Computed values

harmonic transition-state theory on optB88-vdW//rev-vdW-DF2 run on reaction Hf(NH2)CpCl2* + H* → Hf(NH2)CpCl* + HCl* on Hf/N-terminated HfN(100) (remark: the same calculation in rev-vdW-DF2 missed its lab check on barriers; freeing the products takes more than this barrier; only an estimate, as no saddle converged; a reactant or product has no intact minimum) finished: common logarithm of the rate constant of the forward reaction in s⁻¹ per site, at 200 °C and unit coverages = -10.4, common logarithm of the rate constant of the forward reaction in s⁻¹ per site, at 300 °C and unit coverages = -6.2, common logarithm of the rate constant of the forward reaction in s⁻¹ per site, at 400 °C and unit coverages = -3.2
harmonic transition-state theory on RPBE//rev-vdW-DF2 run on scission of surface-bound AlH2(CH3) into surface-bound AlH2 and CH3 on the Al/Ru termination of RuAl(110) (remark: a bond is so stretched that an adsorbate may be little more than its pieces; the barrier may be far too high, as the path may not begin at the reactant's lowest pose; no saddle, as the path falls straight to the products) finished: log10 kf(200 °C) in s⁻¹ = -3.0, log10 kf(300 °C) in s⁻¹ = -0.5, log10 kf(400 °C) in s⁻¹ = 1.3
harmonic transition-state theory on optB88-vdW//rev-vdW-DF2 run on reaction Ni(Me-amd)2* → Ni(CH3NC(CH3)NCH2)(Me-amd)* + H* on Ni(111), Me-amd: N,N'-dimethylacetamidinate (remark: the same calculation in rev-vdW-DF2 missed its lab check on barriers) finished: log10 kf(200 °C) in s⁻¹ = 7.0, log10 kf(300 °C) in s⁻¹ = 8.1, log10 kf(400 °C) in s⁻¹ = 8.9, log10 of the site-normalized backward rate constant in s⁻¹ at unit coverages, 300 °C = 5.9, log10 γ at 300 °C, γ = reaction probability per gas-surface collision = 0.0
harmonic transition-state theory on optB88-vdW//rev-vdW-DF2 run on reaction Cu(CH3)* → Cu* + CH3* on Al/Cu-terminated θ-CuAl2(101) (remark: the same calculation in rev-vdW-DF2 missed its lab check on barriers) finished: log10 kf(200 °C) in s⁻¹ = 12.8, log10 kf(300 °C) in s⁻¹ = 12.8, log10 kf(400 °C) in s⁻¹ = 12.8, log10 of the site-normalized backward rate constant in s⁻¹ at unit coverages, 300 °C = 9.8
harmonic transition-state theory on RPBE//rev-vdW-DF2 run on the reaction SiH3OC(CH3)(CHC(CH3)(O))* → acac* + SiH3* on Pt(111), acac: acetylacetonate (remark: a lower, chelated state may have been missed; the path may rise further; it probably has a faster way to split; only an estimate, as no saddle converged; further bonds break past the saddle; the reactant is unbound in this method, so this means little) finished: log10 kf(200 °C) in s⁻¹ = 12.8, log10 kf(300 °C) in s⁻¹ = 12.8, log10 kf(400 °C) in s⁻¹ = 12.8
harmonic transition-state theory on optB88-vdW//rev-vdW-DF2 run on HCOOH(ads) → CHOH(ads) + O(ads) on Mo(110) at a N(CH3)2 precoverage of 4.5 nm⁻², in-plane cell area 1.12 nm² (remark: the same calculation in rev-vdW-DF2 missed its lab check on clean surfaces' barriers; the layer rearranges into a higher form than its reference, and a lower one may exist) finished: log10 kf(200 °C) in s⁻¹ = 9.7, log10 kf(300 °C) in s⁻¹ = 10.3, log10 kf(400 °C) in s⁻¹ = 10.7, log10 of the site-normalized backward rate constant in s⁻¹ at unit coverages, 300 °C = -2.4
harmonic transition-state theory on r²SCAN+rVV10//rev-vdW-DF2 run on the reaction HCOOH* → CHOH* + O* on Rh(211) precovered with 1.7 (Cp) per nm², 1.78 nm² cell (remark: the same calculation in rev-vdW-DF2 missed its lab check on clean surfaces' barriers; the barrier may be too high, as the path starts above the reactants' lowest state; the search may have missed a lower arrangement of the layer; the slab's lower magnetic state isn't used) finished: log10 kf(200 °C) in s⁻¹ = 1.1, log10 kf(300 °C) in s⁻¹ = 3.0, log10 kf(400 °C) in s⁻¹ = 4.3, log10 of the site-normalized backward rate constant in s⁻¹ at unit coverages, 300 °C = 0.6
harmonic transition-state theory on RPBE//rev-vdW-DF2 run on reaction (CH3)2NNH2* → N(CH3)2* + NH2* on Ir(111) precovered with 2.5 Me-amd per nm², 1.61 nm² cell, Me-amd: N,N'-dimethylacetamidinate (remark: may be too fast, as any rise to the separated fragments isn't counted; the reactant is unbound in this method, so this means little) finished: log10 kf(200 °C) in s⁻¹ = 7.8, log10 kf(300 °C) in s⁻¹ = 8.7, log10 kf(400 °C) in s⁻¹ = 9.3
harmonic transition-state theory on optB88-vdW//rev-vdW-DF2 run on the reaction Ti(N(CH3)2)3* → Ti(N(CH3)2)2* + N(CH3)2* on Si/Ti-terminated C54-TiSi2(131) (axes a < b < c) (remark: the same calculation in rev-vdW-DF2 missed its lab check on barriers) finished: log10 kf(200 °C) in s⁻¹ = 1.4, log10 kf(300 °C) in s⁻¹ = 3.3, log10 kf(400 °C) in s⁻¹ = 4.7, log10 of the site-normalized backward rate constant in s⁻¹ at unit coverages, 300 °C = 0.0
harmonic transition-state theory on RPBE//rev-vdW-DF2 run on loss of SiCl2 from cyclo[C(CH2CH3)(SiCl2)CHCHCHCH](a) to give EtCp(a) + SiCl2(a) on CoSi2 (Co/Si-terminated (110) surface) finished: log10 kf(200 °C) in s⁻¹ = 8.2, log10 kf(300 °C) in s⁻¹ = 9.2, log10 kf(400 °C) in s⁻¹ = 9.9, log10 of the site-normalized backward rate constant in s⁻¹ at unit coverages, 300 °C = 4.9
harmonic transition-state theory on optB88-vdW//rev-vdW-DF2 run on the reaction Ti(CH3)2Cp2* → Ti(CH2)(CH3)Cp2* + H* on N/Ti-terminated TiN(100) (remark: the same calculation in rev-vdW-DF2 missed its lab check on barriers) finished: log10 kf(200 °C) in s⁻¹ = -0.8, log10 kf(300 °C) in s⁻¹ = 1.3, log10 kf(400 °C) in s⁻¹ = 2.8, log10 of the site-normalized backward rate constant in s⁻¹ at unit coverages, 300 °C = 8.3, log10 γ at 300 °C, γ = reaction probability per gas-surface collision = -7.1
harmonic transition-state theory on RPBE//rev-vdW-DF2 run on reaction Ru(EtCp)* + O* → Ru* + cyclo[C(CH2CH3)(O)CHCHCHCH]* on Ru(10-15) (remark: an adsorbate's ring lies on the surface, and has nearly left its metal; the saddle is only one stage's, and another may be higher; the barrier may be far too high, as the path may not begin at the reactant's lowest pose; DFT didn't follow the whole path) finished: common logarithm of the rate constant of the forward reaction in s⁻¹ per site, at 200 °C and unit coverages = -13.4, common logarithm of the rate constant of the forward reaction in s⁻¹ per site, at 300 °C and unit coverages = -8.8, common logarithm of the rate constant of the forward reaction in s⁻¹ per site, at 400 °C and unit coverages = -5.6
harmonic transition-state theory on optB88-vdW//rev-vdW-DF2 run on Al–Cl bond cleavage in Al(CH3CH(CH2)CH3)3Cl* to give Al(CH3CH(CH2)CH3)3* and Cl* on the Al-terminated (10-11) surface of Ni2Al3 (remark: the same calculation in rev-vdW-DF2 missed its lab check on barriers; no saddle was found on the path) finished: log10 kf(200 °C) in s⁻¹ = 9.8, log10 kf(300 °C) in s⁻¹ = 10.7, log10 kf(400 °C) in s⁻¹ = 11.3, log10 of the site-normalized backward rate constant in s⁻¹ at unit coverages, 300 °C = 9.5
harmonic transition-state theory on r²SCAN+rVV10//rev-vdW-DF2 run on Ni(C2H5)Cl(a) + H(a) → NiCl(a) + C2H6(a) on NiAl(100) (Al-terminated) (remark: the same calculation in rev-vdW-DF2 missed its lab check on barriers) finished: common logarithm of the rate constant of the forward reaction in s⁻¹ per site, at 200 °C and unit coverages = 2.2, common logarithm of the rate constant of the forward reaction in s⁻¹ per site, at 300 °C and unit coverages = 4.2, common logarithm of the rate constant of the forward reaction in s⁻¹ per site, at 400 °C and unit coverages = 5.6, log10 of the site-normalized backward rate constant in s⁻¹ at unit coverages, 300 °C = 8.4
harmonic transition-state theory on optB88-vdW//rev-vdW-DF2 run on hydrogen loss from adsorbed CH2CN (CH2CN* → CHCN* + H*) on the Ni/Si-terminated NiSi(010) slab with bulk axes b < a < c (remark: the same calculation in rev-vdW-DF2 missed its lab check on barriers) finished: log10 kf(200 °C) in s⁻¹ = 2.2, log10 kf(300 °C) in s⁻¹ = 4.3, log10 kf(400 °C) in s⁻¹ = 5.8, log10 of the site-normalized backward rate constant in s⁻¹ at unit coverages, 300 °C = 6.0
harmonic transition-state theory on optB88-vdW//rev-vdW-DF2 run on the reaction TiCpCl3* → TiCl3* + (Cp)* on Al-terminated γ-TiAl(110) precovered with 7.3 Cl per nm², 1.37 nm² cell (remark: the same calculation in rev-vdW-DF2 missed its lab check on clean surfaces' barriers; the surface itself rearranges; the layer rearranges into a lower form than its reference; the program warned about an electronic state; counts from the reactant's rearranged layer; the search may have missed a lower arrangement of the layer; may include a further rebuilding of the surface; the layer is metastable; a lower path may have been missed; only an estimate, as no saddle converged; may be too fast, as any rise to the separated fragments isn't counted) finished: log10 kf(200 °C) in s⁻¹ = -13.9, log10 kf(300 °C) in s⁻¹ = -9.2, log10 kf(400 °C) in s⁻¹ = -5.9